Computed values

| Formula | Space group | Theory | ΔE relative to C2221 [meV/atom] |
|---|---|---|---|
| α-cristobalite SiO2 | P4_12_12 | MACE-MPA-0 (machine-learned potential) | -0.76 |